Calculated properties

formula, symmetry, method, average volume per atom [Å³/atom]
Ti2VFe, No. 225, GGA-PBEsol, 14
Hf3Se4, Pnnm, r2SCAN+rVV10, 22